First-principles data

| formula | space group | system | theory | remark | result |
|---|---|---|---|---|---|
| BaSrBiAt | R3m, rhombohedral | Ba_Sr^{0} defect, 28-atom simulation cell | HSE06 hybrid DFT | - | avg. 1NN radial relaxation around the defect (+ outward, − inward) 0.072 angstrom; maximum change in position of a host atom 0.119 angstrom |
| Ir4Cu3O12 | Im-3 | neutral Cu vacancy, 38-atom cell | r2SCAN meta-GGA | - | avg. 1NN radial relaxation around the defect (+ outward, − inward) 0.044 angstrom; maximum change in position of a host atom 0.091 angstrom |
| Cu2STe | I-42d, tetragonal | V_S^{0} defect, 32-atom simulation cell | r2SCAN meta-GGA | - | avg. 1NN radial relaxation around the defect (+ outward, − inward) 0.944 angstrom; maximum change in position of a host atom 0.949 angstrom |
| Pt2CuGa | P4/mmm, tetragonal | Cu_Pt^{0} defect, 32-atom simulation cell | r2SCAN meta-GGA | - | avg. 1NN radial relaxation around the defect (+ outward, − inward) -0.026 angstrom; maximum change in position of a host atom 0.070 angstrom |
| Mg4SnSiO8 | P3m1, trigonal | V_O^{0} defect (site 4 of 4), 42-atom simulation cell | r2SCAN meta-GGA | - | avg. 1NN radial relaxation around the defect (+ outward, − inward) 0.092 angstrom; maximum change in position of a host atom 0.429 angstrom |
| MgLa12Al3 | P4/mmm, tetragonal | Mg_La^{0} defect (site 1 of 5), 32-atom simulation cell | r2SCAN meta-GGA | - | avg. 1NN radial relaxation around the defect (+ outward, − inward) -0.068 angstrom; maximum change in position of a host atom 0.108 angstrom |
| MgSc2Ni | P4/mmm, tetragonal | Sc_Ni^{0} defect, 32-atom simulation cell | r2SCAN meta-GGA | - | avg. 1NN radial relaxation around the defect (+ outward, − inward) 0.205 angstrom; maximum change in position of a host atom 0.266 angstrom |
| ScAg2GaS4 | I-4, tetragonal | V_Ag^{0} defect (site 1 of 2), 32-atom simulation cell | DFT (PBEsol) | - | avg. 1NN radial relaxation around the defect (+ outward, − inward) -0.124 angstrom; maximum change in position of a host atom 0.139 angstrom |
| PtCuAl6 | P4/mmm, tetragonal | Cu_Al^{0} defect (site 1 of 3), 32-atom simulation cell | r2SCAN meta-GGA | - | avg. 1NN radial relaxation around the defect (+ outward, − inward) -0.032 angstrom; maximum change in position of a host atom 0.063 angstrom |
| Sn5Ge8C | Cm, monoclinic | V_Ge^{0} defect (site 3 of 8), 42-atom simulation cell | r2SCAN meta-GGA | - | avg. 1NN radial relaxation around the defect (+ outward, − inward) -0.590 angstrom; maximum change in position of a host atom 1.837 angstrom |
| La2Ni3AuAs4 | P-4m2 | neutral Ni-on-Au antisite, 40-atom cell | r2SCAN meta-GGA | - | avg. 1NN radial relaxation around the defect (+ outward, − inward) -0.170 angstrom; maximum change in position of a host atom 0.170 angstrom |
| LiAlSi2O6 | C222, orthorhombic | V_O^{0} defect (2-fold site), 40-atom simulation cell | HSE06 hybrid DFT | - | avg. 1NN radial relaxation around the defect (+ outward, − inward) -0.268 angstrom; maximum change in position of a host atom 0.270 angstrom |
| Sc4Al3N7 | Cm, monoclinic | V_Al^{0} defect (site 3 of 3), 42-atom simulation cell | r2SCAN meta-GGA | - | avg. 1NN radial relaxation around the defect (+ outward, − inward) 0.179 angstrom; maximum change in position of a host atom 0.242 angstrom |
| Sn5HgSe6 | C2/m, monoclinic | V_Sn^{0} defect (site 3 of 3), 36-atom simulation cell | r2SCAN meta-GGA | - | avg. 1NN radial relaxation around the defect (+ outward, − inward) 0.191 angstrom; maximum change in position of a host atom 0.547 angstrom |
| Al2B5N7 | Cm, monoclinic | V_B^{0} defect (site 1 of 3), 42-atom simulation cell | rVV10 | - | avg. 1NN radial relaxation around the defect (+ outward, − inward) 0.175 angstrom; maximum change in position of a host atom 0.292 angstrom |
| Mg8Pd2Sn3 | Cmmm, orthorhombic | V_Mg^{0} defect (7-fold site), 26-atom simulation cell | r2SCAN meta-GGA | doubtful: the result may have an error that comes from the set-up or the analysis | avg. 1NN radial relaxation around the defect (+ outward, − inward) 0.060 angstrom |
| Ni7B3 | P6_3mc, hexagonal | B_Ni^{0} defect (site 2 of 3), 40-atom simulation cell | r2SCAN meta-GGA | - | avg. 1NN radial relaxation around the defect (+ outward, − inward) -0.592 angstrom; maximum change in position of a host atom 1.108 angstrom |
| Bi4As3 | R-3m, rhombohedral | V_Bi^{0} defect (6-fold site), 28-atom simulation cell | r2SCAN meta-GGA | - | avg. 1NN radial relaxation around the defect (+ outward, − inward) 0.014 angstrom; maximum change in position of a host atom 0.266 angstrom |
| Sr4NiO6 | R-3c, rhombohedral | V_Sr^{0} defect (6-fold site), 44-atom simulation cell | r2SCAN meta-GGA | - | avg. 1NN radial relaxation around the defect (+ outward, − inward) 0.011 angstrom; maximum change in position of a host atom 0.131 angstrom |
| Yb4Rh7As6 | Im-3m, cubic | V_Yb^{0} defect, 34-atom simulation cell | DFT (PBEsol) | - | avg. 1NN radial relaxation around the defect (+ outward, − inward) -0.064 angstrom; maximum change in position of a host atom 0.092 angstrom |
| NbCo3Ni3Al | Amm2, orthorhombic | V_Co^{0} defect (site 2 of 2), 32-atom simulation cell | DFT (PBEsol) | - | avg. 1NN radial relaxation around the defect (+ outward, − inward) -0.021 angstrom; maximum change in position of a host atom 0.118 angstrom |
| Zn8S3Te5 | Pm, monoclinic | V_Zn^{0} defect (site 7 of 8), 32-atom simulation cell | r2SCAN meta-GGA | - | avg. 1NN radial relaxation around the defect (+ outward, − inward) 0.044 angstrom; maximum change in position of a host atom 0.185 angstrom |
| CaNi5Al7 | Imm2 | neutral Ca-on-Al antisite (next to 6 Al and 4 Ni), 26-atom cell | r2SCAN meta-GGA | - | avg. 1NN radial relaxation around the defect (+ outward, − inward) 0.112 angstrom; maximum change in position of a host atom 0.215 angstrom |
| Pd4Ag | R-3m, rhombohedral | V_Pd^{0} defect (next to 3 Ag and 9 Pd), 35-atom simulation cell | r2SCAN meta-GGA | - | avg. 1NN radial relaxation around the defect (+ outward, − inward) -0.036 angstrom; maximum change in position of a host atom 0.057 angstrom |
| Ti6CoSb2 | P-62m | neutral Sb vacancy, 27-atom cell | r2SCAN meta-GGA | - | avg. 1NN radial relaxation around the defect (+ outward, − inward) -0.025 angstrom; maximum change in position of a host atom 0.117 angstrom |
| Ga6As5Sb | P3m1, trigonal | V_Ga^{0} defect (site 2 of 6), 36-atom simulation cell | DFT (PBEsol) | - | avg. 1NN radial relaxation around the defect (+ outward, − inward) -0.271 angstrom; maximum change in position of a host atom 0.342 angstrom |
| Sc2In3GaN6 | Pm, monoclinic | V_N^{0} defect (next to 5 In and 1 Sc), 24-atom simulation cell | r2SCAN meta-GGA | - | avg. 1NN radial relaxation around the defect (+ outward, − inward) -0.004 angstrom; maximum change in position of a host atom 0.153 angstrom |
| MgZn2-type UNi2 | - | V_Ni^{0} defect (site 1 of 2), 36-atom simulation cell | DFT (PBEsol) | - | avg. 1NN radial relaxation around the defect (+ outward, − inward) -0.026 angstrom; maximum change in position of a host atom 0.080 angstrom |
| VW7 | P4/mmm, tetragonal | v_W^{0} defect (site 2 of 4), 32-atom simulation cell | r2SCAN meta-GGA | - | avg. 1NN radial relaxation around the defect (+ outward, − inward) -0.041 angstrom; maximum change in position of a host atom 0.041 angstrom |
| Ta2Pt9In | P4/mmm, tetragonal | Ta_Pt^{0} defect (site 4 of 4), 24-atom simulation cell | r2SCAN meta-GGA | - | avg. 1NN radial relaxation around the defect (+ outward, − inward) 0.001 angstrom; maximum change in position of a host atom 0.127 angstrom |
| RbGeF2Cl | P2_1/m, monoclinic | V_Rb^{0} defect, 40-atom simulation cell | r2SCAN meta-GGA | - | avg. 1NN radial relaxation around the defect (+ outward, − inward) 0.290 angstrom |
| MnC2N2S2 | P-1, triclinic | V_S^{0} defect, 28-atom simulation cell | r2SCAN+rVV10 | - | avg. 1NN radial relaxation around the defect (+ outward, − inward) -0.239 angstrom; maximum change in position of a host atom 0.606 angstrom |